Computed values

1. Gd2S3-type Sc₂O₃, p-type carriers: r2SCAN with spin–orbit coupling Seebeck coefficient at 600 K and a carrier concentration of 1e+18 cm⁻³ 753 μV K⁻¹, Seebeck coefficient at 600 K and a carrier concentration of 1e+19 cm⁻³ 555 μV K⁻¹, Seebeck coefficient at 600 K and a carrier concentration of 1e+20 cm⁻³ 357 μV K⁻¹, Seebeck coefficient at 600 K and a carrier concentration of 1e+21 cm⁻³ 160 μV K⁻¹
2. ScP3O9 in Cc, electrons: HSE06 with spin–orbit coupling (remark: The electrons are so heavy that they may hop rather than move in bands, which the calculation assumes) Seebeck coefficient at 600 K and a carrier concentration of 1e+18 cm⁻³ -769 μV K⁻¹, Seebeck coefficient at 600 K and a carrier concentration of 1e+19 cm⁻³ -570 μV K⁻¹, Seebeck coefficient at 600 K and a carrier concentration of 1e+20 cm⁻³ -372 μV K⁻¹, Seebeck coefficient at 600 K and a carrier concentration of 1e+21 cm⁻³ -177 μV K⁻¹
3. PtP₂S₆ in C2, p-type carriers: HSE06 with spin–orbit coupling Seebeck coefficient at 600 K and a carrier concentration of 1e+18 cm⁻³ 677 μV K⁻¹, Seebeck coefficient at 600 K and a carrier concentration of 1e+19 cm⁻³ 480 μV K⁻¹, Seebeck coefficient at 600 K and a carrier concentration of 1e+20 cm⁻³ 289 μV K⁻¹, Seebeck coefficient at 600 K and a carrier concentration of 1e+21 cm⁻³ 135 μV K⁻¹
4. C₆H₁₀CdCl₄N₂ in P2₁/c, negative charge carriers (e⁻): HSE06 with spin–orbit coupling Seebeck coefficient at 600 K and a carrier concentration of 1e+18 cm⁻³ -587 μV K⁻¹, Seebeck coefficient at 600 K and a carrier concentration of 1e+19 cm⁻³ -389 μV K⁻¹, Seebeck coefficient at 600 K and a carrier concentration of 1e+20 cm⁻³ -196 μV K⁻¹, Seebeck coefficient at 600 K and a carrier concentration of 1e+21 cm⁻³ -23 μV K⁻¹
5. Na₃BiO(OH)₄·2H₂O in P1̄, p-type carriers: HSE06 with spin–orbit coupling (remark: The holes are so heavy that they may hop rather than move in bands, which the calculation assumes) Seebeck coefficient at 600 K and a carrier concentration of 1e+18 cm⁻³ 804 μV K⁻¹, Seebeck coefficient at 600 K and a carrier concentration of 1e+19 cm⁻³ 606 μV K⁻¹, Seebeck coefficient at 600 K and a carrier concentration of 1e+20 cm⁻³ 408 μV K⁻¹, Seebeck coefficient at 600 K and a carrier concentration of 1e+21 cm⁻³ 210 μV K⁻¹
6. Ag₃AsO₄ in C2/c, negative charge carriers (e⁻): r2SCAN with spin–orbit coupling (remark: The undoped crystal's own electrons and holes change the coefficient by 10 μV/K or more up to 10¹⁹ per cm³ at 600 K and up to 10¹⁹ at 900 K, and the second set's often at heavier doping and lower temperature too. Those values hang on the gap, and on giving electrons and holes the same relaxation time. r2SCAN usually makes a gap too narrow. HSE06 gives these bands a gap of 1.28 eV) Seebeck coefficient at 600 K and a carrier concentration of 1e+18 cm⁻³ -262 μV K⁻¹, Seebeck coefficient at 600 K and a carrier concentration of 1e+19 cm⁻³ -284 μV K⁻¹, Seebeck coefficient at 600 K and a carrier concentration of 1e+20 cm⁻³ -131 μV K⁻¹
7. La₃BiO₇ in Cmcm, p-type carriers: r2SCAN with spin–orbit coupling Seebeck coefficient at 600 K and a carrier concentration of 1e+18 cm⁻³ 727 μV K⁻¹, Seebeck coefficient at 600 K and a carrier concentration of 1e+19 cm⁻³ 528 μV K⁻¹, Seebeck coefficient at 600 K and a carrier concentration of 1e+20 cm⁻³ 332 μV K⁻¹, Seebeck coefficient at 600 K and a carrier concentration of 1e+21 cm⁻³ 146 μV K⁻¹
8. K2NaYF6 in Fm-3m, electrons: HSE06 with spin–orbit coupling Seebeck coefficient at 600 K and a carrier concentration of 1e+18 cm⁻³ -508 μV K⁻¹, Seebeck coefficient at 600 K and a carrier concentration of 1e+19 cm⁻³ -312 μV K⁻¹, Seebeck coefficient at 600 K and a carrier concentration of 1e+20 cm⁻³ -135 μV K⁻¹
9. AgGaSeS in I212121, electrons: HSE06 with spin–orbit coupling Seebeck coefficient at 600 K and a carrier concentration of 1e+18 cm⁻³ -350 μV K⁻¹, Seebeck coefficient at 600 K and a carrier concentration of 1e+19 cm⁻³ -167 μV K⁻¹, Seebeck coefficient at 600 K and a carrier concentration of 1e+20 cm⁻³ -52 μV K⁻¹
10. AlGeS in R-3m, holes: r2SCAN with spin–orbit coupling (remark: The undoped crystal's own electrons and holes change the coefficient by 10 μV/K or more up to 10¹⁸ per cm³ at 600 K and up to 10¹⁹ at 900 K, and the second set's often at heavier doping and lower temperature too. Those values hang on the gap, and on giving electrons and holes the same relaxation time. r2SCAN usually makes a gap too narrow. HSE06 gives these bands a gap of 0.78 eV) Seebeck coefficient at 600 K and a carrier concentration of 1e+18 cm⁻³ 333 μV K⁻¹, Seebeck coefficient at 600 K and a carrier concentration of 1e+19 cm⁻³ 291 μV K⁻¹, Seebeck coefficient at 600 K and a carrier concentration of 1e+20 cm⁻³ 132 μV K⁻¹
11. bulk Janus 2H-MoSeS, p-type carriers: r2SCAN with spin–orbit coupling (remark: The undoped crystal's own electrons and holes change the coefficient by 10 μV/K or more up to 10¹⁸ per cm³ at 900 K, and the second set's often at heavier doping and lower temperature too. Those values hang on the gap, and on giving electrons and holes the same relaxation time. r2SCAN usually makes a gap too narrow. HSE06 gives these bands a gap of 1.35 eV) Seebeck coefficient at 600 K and a carrier concentration of 1e+18 cm⁻³ 561 μV K⁻¹, Seebeck coefficient at 600 K and a carrier concentration of 1e+19 cm⁻³ 364 μV K⁻¹, Seebeck coefficient at 600 K and a carrier concentration of 1e+20 cm⁻³ 179 μV K⁻¹, Seebeck coefficient at 600 K and a carrier concentration of 1e+21 cm⁻³ 57 μV K⁻¹
12. CuNbF₆ in Fm3̄m, p-type carriers: r2SCAN with spin–orbit coupling (remark: The undoped crystal's own electrons and holes change the coefficient by 10 μV/K or more up to 10¹⁹ per cm³ at 600 K and up to 10²⁰ at 900 K, and the second set's often at heavier doping and lower temperature too. Those values hang on the gap, and on giving electrons and holes the same relaxation time. r2SCAN usually makes a gap too narrow. HSE06 gives these bands a gap of 1.89 eV) Seebeck coefficient at 600 K and a carrier concentration of 1e+18 cm⁻³ 412 μV K⁻¹, Seebeck coefficient at 600 K and a carrier concentration of 1e+19 cm⁻³ 494 μV K⁻¹, Seebeck coefficient at 600 K and a carrier concentration of 1e+20 cm⁻³ 473 μV K⁻¹, Seebeck coefficient at 600 K and a carrier concentration of 1e+21 cm⁻³ 278 μV K⁻¹
13. SrZrF6 in Cmme, electrons: r2SCAN with spin–orbit coupling (remark: The electrons are so heavy that they may hop rather than move in bands, which the calculation assumes) Seebeck coefficient at 600 K and a carrier concentration of 1e+18 cm⁻³ -812 μV K⁻¹, Seebeck coefficient at 600 K and a carrier concentration of 1e+19 cm⁻³ -614 μV K⁻¹, Seebeck coefficient at 600 K and a carrier concentration of 1e+20 cm⁻³ -415 μV K⁻¹, Seebeck coefficient at 600 K and a carrier concentration of 1e+21 cm⁻³ -215 μV K⁻¹
14. NaEr(PO₄)F in C2/m, negative charge carriers (e⁻): r2SCAN with spin–orbit coupling Seebeck coefficient at 600 K and a carrier concentration of 1e+18 cm⁻³ -494 μV K⁻¹, Seebeck coefficient at 600 K and a carrier concentration of 1e+19 cm⁻³ -298 μV K⁻¹, Seebeck coefficient at 600 K and a carrier concentration of 1e+20 cm⁻³ -125 μV K⁻¹
15. MgAl₂GeN₄ in I4̄2m, negative charge carriers (e⁻): HSE06 with spin–orbit coupling Seebeck coefficient at 600 K and a carrier concentration of 1e+18 cm⁻³ -563 μV K⁻¹, Seebeck coefficient at 600 K and a carrier concentration of 1e+19 cm⁻³ -367 μV K⁻¹, Seebeck coefficient at 600 K and a carrier concentration of 1e+20 cm⁻³ -187 μV K⁻¹, Seebeck coefficient at 600 K and a carrier concentration of 1e+21 cm⁻³ -60 μV K⁻¹
16. HoAs in Fm3̄m, negative charge carriers (e⁻): hybrid DFT (HSE06) Seebeck coefficient at 600 K and a carrier concentration of 1e+18 cm⁻³ -10 μV K⁻¹, Seebeck coefficient at 600 K and a carrier concentration of 1e+19 cm⁻³ -11 μV K⁻¹, Seebeck coefficient at 600 K and a carrier concentration of 1e+20 cm⁻³ -13 μV K⁻¹, Seebeck coefficient at 600 K and a carrier concentration of 1e+21 cm⁻³ -25 μV K⁻¹
17. La₂CrO₆ in C2/c, p-type carriers: HSE06 with spin–orbit coupling Seebeck coefficient at 600 K and a carrier concentration of 1e+18 cm⁻³ 825 μV K⁻¹, Seebeck coefficient at 600 K and a carrier concentration of 1e+19 cm⁻³ 627 μV K⁻¹, Seebeck coefficient at 600 K and a carrier concentration of 1e+20 cm⁻³ 428 μV K⁻¹, Seebeck coefficient at 600 K and a carrier concentration of 1e+21 cm⁻³ 229 μV K⁻¹
18. Rb2Se3 in Cmc21, holes: HSE06 with spin–orbit coupling Seebeck coefficient at 600 K and a carrier concentration of 1e+18 cm⁻³ 728 μV K⁻¹, Seebeck coefficient at 600 K and a carrier concentration of 1e+19 cm⁻³ 530 μV K⁻¹, Seebeck coefficient at 600 K and a carrier concentration of 1e+20 cm⁻³ 332 μV K⁻¹, Seebeck coefficient at 600 K and a carrier concentration of 1e+21 cm⁻³ 139 μV K⁻¹
19. SrCd₂Sb₂ in P3̄m1, p-type carriers: r2SCAN with spin–orbit coupling (remark: The undoped crystal's own electrons and holes change the coefficient by 10 μV/K or more up to 10¹⁸ per cm³ at 300 K, up to 10¹⁹ at 600 K and up to 10¹⁹ at 900 K, and the second set's often at heavier doping and lower temperature too. Those values, of which some even have their sign reversed, hang on the gap, and on giving electrons and holes the same relaxation time. r2SCAN usually makes a gap too narrow. HSE06 gives these bands a gap of 0.40 eV) Seebeck coefficient at 600 K and a carrier concentration of 1e+18 cm⁻³ -70 μV K⁻¹, Seebeck coefficient at 600 K and a carrier concentration of 1e+19 cm⁻³ 202 μV K⁻¹, Seebeck coefficient at 600 K and a carrier concentration of 1e+20 cm⁻³ 135 μV K⁻¹
20. Ba₃In₂WO₉ in P3̄m1, p-type carriers: HSE06 with spin–orbit coupling Seebeck coefficient at 600 K and a carrier concentration of 1e+18 cm⁻³ 788 μV K⁻¹, Seebeck coefficient at 600 K and a carrier concentration of 1e+19 cm⁻³ 589 μV K⁻¹, Seebeck coefficient at 600 K and a carrier concentration of 1e+20 cm⁻³ 392 μV K⁻¹, Seebeck coefficient at 600 K and a carrier concentration of 1e+21 cm⁻³ 202 μV K⁻¹
21. Ge₃As₂P in C2/m, negative charge carriers (e⁻): r2SCAN with spin–orbit coupling (remark: The undoped crystal's own electrons and holes change the coefficient by 10 μV/K or more up to 10¹⁸ per cm³ at 600 K and up to 10¹⁹ at 900 K, and the second set's often at heavier doping and lower temperature too. Those values hang on the gap, and on giving electrons and holes the same relaxation time. r2SCAN usually makes a gap too narrow. HSE06 gives these bands a gap of 0.98 eV) Seebeck coefficient at 600 K and a carrier concentration of 1e+18 cm⁻³ -607 μV K⁻¹, Seebeck coefficient at 600 K and a carrier concentration of 1e+19 cm⁻³ -426 μV K⁻¹, Seebeck coefficient at 600 K and a carrier concentration of 1e+20 cm⁻³ -240 μV K⁻¹, Seebeck coefficient at 600 K and a carrier concentration of 1e+21 cm⁻³ -99 μV K⁻¹
22. SrNb₂V₂O₁₁ in Cm, p-type carriers: r2SCAN with spin–orbit coupling Seebeck coefficient at 600 K and a carrier concentration of 1e+18 cm⁻³ 767 μV K⁻¹, Seebeck coefficient at 600 K and a carrier concentration of 1e+19 cm⁻³ 568 μV K⁻¹, Seebeck coefficient at 600 K and a carrier concentration of 1e+20 cm⁻³ 372 μV K⁻¹, Seebeck coefficient at 600 K and a carrier concentration of 1e+21 cm⁻³ 190 μV K⁻¹
23. Ba₂PCl in R3̄m, negative charge carriers (e⁻): r2SCAN with spin–orbit coupling Seebeck coefficient at 600 K and a carrier concentration of 1e+18 cm⁻³ -601 μV K⁻¹, Seebeck coefficient at 600 K and a carrier concentration of 1e+19 cm⁻³ -403 μV K⁻¹, Seebeck coefficient at 600 K and a carrier concentration of 1e+20 cm⁻³ -213 μV K⁻¹, Seebeck coefficient at 600 K and a carrier concentration of 1e+21 cm⁻³ -70 μV K⁻¹
24. BaNb2O6 in Pmma, electrons: r2SCAN with spin–orbit coupling Seebeck coefficient at 600 K and a carrier concentration of 1e+18 cm⁻³ -630 μV K⁻¹, Seebeck coefficient at 600 K and a carrier concentration of 1e+19 cm⁻³ -432 μV K⁻¹, Seebeck coefficient at 600 K and a carrier concentration of 1e+20 cm⁻³ -236 μV K⁻¹, Seebeck coefficient at 600 K and a carrier concentration of 1e+21 cm⁻³ -70 μV K⁻¹
25. TbRuAsO in P4/nmm, negative charge carriers (e⁻): hybrid DFT (HSE06) Seebeck coefficient at 600 K and a carrier concentration of 1e+18 cm⁻³ 2 μV K⁻¹, Seebeck coefficient at 600 K and a carrier concentration of 1e+19 cm⁻³ 2 μV K⁻¹, Seebeck coefficient at 600 K and a carrier concentration of 1e+20 cm⁻³ 3 μV K⁻¹, Seebeck coefficient at 600 K and a carrier concentration of 1e+21 cm⁻³ 6 μV K⁻¹
26. orthorhombic PbZrO₃, p-type carriers: r2SCAN with spin–orbit coupling Seebeck coefficient at 600 K and a carrier concentration of 1e+18 cm⁻³ 652 μV K⁻¹, Seebeck coefficient at 600 K and a carrier concentration of 1e+19 cm⁻³ 454 μV K⁻¹, Seebeck coefficient at 600 K and a carrier concentration of 1e+20 cm⁻³ 260 μV K⁻¹, Seebeck coefficient at 600 K and a carrier concentration of 1e+21 cm⁻³ 88 μV K⁻¹
27. SrGeWO₆ in P312, negative charge carriers (e⁻): r2SCAN with spin–orbit coupling Seebeck coefficient at 600 K and a carrier concentration of 1e+18 cm⁻³ -608 μV K⁻¹, Seebeck coefficient at 600 K and a carrier concentration of 1e+19 cm⁻³ -411 μV K⁻¹, Seebeck coefficient at 600 K and a carrier concentration of 1e+20 cm⁻³ -221 μV K⁻¹, Seebeck coefficient at 600 K and a carrier concentration of 1e+21 cm⁻³ -67 μV K⁻¹
28. BaAgRhF₆ in P312, p-type carriers: r2SCAN with spin–orbit coupling (remark: The holes are so heavy that they may hop rather than move in bands, which the calculation assumes) Seebeck coefficient at 600 K and a carrier concentration of 1e+18 cm⁻³ 858 μV K⁻¹, Seebeck coefficient at 600 K and a carrier concentration of 1e+19 cm⁻³ 660 μV K⁻¹, Seebeck coefficient at 600 K and a carrier concentration of 1e+20 cm⁻³ 461 μV K⁻¹, Seebeck coefficient at 600 K and a carrier concentration of 1e+21 cm⁻³ 261 μV K⁻¹
29. α-KB₃H₈, p-type carriers: r2SCAN with spin–orbit coupling Seebeck coefficient at 600 K and a carrier concentration of 1e+18 cm⁻³ 764 μV K⁻¹, Seebeck coefficient at 600 K and a carrier concentration of 1e+19 cm⁻³ 565 μV K⁻¹, Seebeck coefficient at 600 K and a carrier concentration of 1e+20 cm⁻³ 370 μV K⁻¹, Seebeck coefficient at 600 K and a carrier concentration of 1e+21 cm⁻³ 191 μV K⁻¹
30. Ag₃BiS₃ in R3c, negative charge carriers (e⁻): r2SCAN with spin–orbit coupling (remark: The undoped crystal's own electrons and holes change the coefficient by 10 μV/K or more up to 10¹⁹ per cm³ at 900 K, and the second set's often at heavier doping and lower temperature too. Those values hang on the gap, and on giving electrons and holes the same relaxation time. r2SCAN usually makes a gap too narrow. HSE06 gives these bands a gap of 1.28 eV) Seebeck coefficient at 600 K and a carrier concentration of 1e+18 cm⁻³ -617 μV K⁻¹, Seebeck coefficient at 600 K and a carrier concentration of 1e+19 cm⁻³ -422 μV K⁻¹, Seebeck coefficient at 600 K and a carrier concentration of 1e+20 cm⁻³ -229 μV K⁻¹, Seebeck coefficient at 600 K and a carrier concentration of 1e+21 cm⁻³ -73 μV K⁻¹
31. Sr₂YTaO₆ in P2₁/c, negative charge carriers (e⁻): HSE06 with spin–orbit coupling Seebeck coefficient at 600 K and a carrier concentration of 1e+18 cm⁻³ -628 μV K⁻¹, Seebeck coefficient at 600 K and a carrier concentration of 1e+19 cm⁻³ -432 μV K⁻¹, Seebeck coefficient at 600 K and a carrier concentration of 1e+20 cm⁻³ -256 μV K⁻¹, Seebeck coefficient at 600 K and a carrier concentration of 1e+21 cm⁻³ -130 μV K⁻¹
32. smithsonite (ZnCO₃), negative charge carriers (e⁻): HSE06 with spin–orbit coupling Seebeck coefficient at 600 K and a carrier concentration of 1e+18 cm⁻³ -599 μV K⁻¹, Seebeck coefficient at 600 K and a carrier concentration of 1e+19 cm⁻³ -401 μV K⁻¹, Seebeck coefficient at 600 K and a carrier concentration of 1e+20 cm⁻³ -211 μV K⁻¹, Seebeck coefficient at 600 K and a carrier concentration of 1e+21 cm⁻³ -71 μV K⁻¹